First-principles data

According to rev-vdW-DF2, the band of the Si-O stretch of OH bonded to Si (mixed with the bend of OH bonded to Si; motion of the slab's own bonds; the lower in wavenumber of 2 such; one mode per cell) at the reacting site before the step Zr-O-H* + HfCl4 → Zr-O-HfCl3* + HCl (earlier: ZrCl4 binds at O-H and loses Cl as HCl, then H2O replaces the grafted group's Cl with OH, releasing HCl (three times)) on (101)-oriented alpha-cristobalite SiO₂ with 4.9 Q3 Si-OH surface sites per nm² (1.6 nm² surface cell) has a mean length of the stretching bonds of 1.641 Å.